DFT results

With DFT-HSE06, we obtain for Te5Ti3 in P-1 a density of states within about 0.4 eV of the Fermi level of 0.475 states/eV per atom.

Calculations on the point defect V_{Sn}⁰ in InRu2Sn in P4/mmm (cell size N_atoms = 32) with DFT-r2SCAN yield a mean outward shift of the defect site's first shell of neighbours of 0.059 Å and a largest shift of a host atom of 0.111 Å.